r²SCAN+rVV10 gives the ligand transfer F* + B(CH3)3 → CH3* + BF(CH3)2, which hands CH3 to a top Al atom (originally bonded to 2 O and 2 F) on amorphous Al$_{2}$O$_{3}$ surface with an F coverage of 7.2 nm⁻² (A = 1.11 nm² per surface cell) (remark: one patch of a glass that a learned potential made; the surface is metastable, as it has a lower form) a new C–Al bond length in the product of 1.92 Å.